First-principles data

## AlNbO₄ in P-4m2, 4 GPa
GW (G0W0 from PBE) results
calculated band gap: 3.52 eV

## PtSSe, atomically thin sheet, in-plane εxx = εyy = +1.5%
BLYP results
ionization energy: 5.67 eV

## CaSrTi2O6 in Amm2
DFT-PBE results
calculated smallest direct gap: 2.475 eV

## NiPdMn₂Co₄O₈ in C2/m
DFT-PBE results
density of states within about 0.4 eV of the Fermi level: 0.393 states/eV per atom
spin polarisation near the Fermi level: -1.91 %

## Ge₂Sn₉C in P3m1
PET-MAD-S 1.6 (machine-learned potential) results
volume: 30.0 Å³/atom

## ordered Si₁.₅Ge₀.₅C in Cm, biaxially strained by -2.4% in the (001) plane
DFT-PBEsol results
lattice constant a: 14.19 Å
lattice constant b: 3.058 Å
lattice constant c: 7.202 Å
density: 3.951 g/cm³
mean distance to the nearest neighbour: 1.964 Å
shortest distance from C to its first shell of neighbours: 1.862 Å

## KYHf₂O₆ in I-42m
DFT-PBEsol results
calculated band gap: 4.07 eV

## FeNiB2 in Amm2, +2% uniaxial strain along [010], other dimensions held
DFT-PBEsol results
mean distance to the nearest neighbour: 1.950 Å
shortest distance from Ni to its first shell of neighbours: 2.070 Å
longest distance from Ni to its first shell of neighbours: 2.151 Å